Calculated properties

compound, space group, method, density [g/cc], energy above the lowest-energy combination of other phases [meV atom⁻¹], E_coh [eV/atom]
Ga2SeS, Pnma, r²SCAN+rVV10, 4.48, 6, 3.68